Calculated properties

compound	symmetry	functional	surface formation energy [J/m^2]
Pt2Al3Si(111) surface	Pn-3m	DFT (r2SCAN)	1.31